Computed values

amorphous GeSe, reaction Ge-Se + NH3 → Ge-NH2 + H-Se of one molecule with one Ge-Se bond, at one 2.43 Å bond picked for a low transition state, with the attacked Ge bonded to 2 Se and 2 Ge, and the leaving Se to 2 Ge at an angle of 94° to the bond | PBE0-D3(BJ) on r²SCAN+rVV10 geometries (remark: not checked against measurements; a learned potential made the glass) | encounter complex energy relative to the infinitely separated molecule and glass: -0.42 eV